Fe3PtPdNi (No. 38), (010) facet, thickness t = 3.7 Å / MACE-MPA-0 (machine-learned potential) / surface energy 1.8 J/m²
AlInS3 (No. 161) / DFT (PBEsol) / density 4.106 g/cm³ / mean distance to the nearest neighbour 2.420 Å / lattice constant a 6.298 Å / lattice constant c 16.81 Å / mean distance from Al to its 6 nearest neighbours 2.436 Å / mean distance from In to its 6 nearest neighbours 2.607 Å
FeNiB2 (No. 38), (010) facet, thickness t = 4.3 Å / DFT (PBEsol) / surface energy 3.4 J/m²
4H-SiC, (10-10) facet, 10.7 Å layer with hydrogen surface passivation / revPBE+D3(BJ) / electron affinity 2.3 eV